{"compound": "Pt₉CuAl₂", "space_group": "No. 123", "method": "r²SCAN", "volume [Å³ per atom]": 14.6}
{"compound": "TaVWMo3", "space_group": "P21/m", "method": "r²SCAN", "CIELAB lightness L*": 81, "a* value": 1, "b* (CIELAB color)": 0.00, "C* value in CIELAB color space": 1}